Calculated properties

| Formula | Space group | System | Theory | Remark | Result |
|---|---|---|---|---|---|
| ordered Hf$_{0.5}$Zr$_{0.5}$O$_2$ | Pc | carbon-on-oxygen substitution (C$_{O}$), O site, CN = 2 Hf + 2 Zr, ⟨d⟩ = 2.19 Å, M = 1 μB (q = +3) and 0 μB (q = +2) | DD-r2SCAN | it has rearranged away from the named sites | mass-weighted displacement ΔQ between the charge states (+3/+2) 2.93 amu^½ Å; largest displacement of an atom between the charge states (+3/+2) 0.17 Å |
| sapphire (Al$_2$O$_3$) | - | platinum-on-aluminum substitution (Pt$_{Al}$), spin magnetic moments of 1 and 0 μB in charge states -2 and -3, respectively | r²SCAN | one charge is never the lowest (negative U) | mass-weighted displacement ΔQ between the charge states (-2/-3) 4.27 amu^½ Å; largest displacement of an atom between the charge states (-2/-3) 0.27 Å |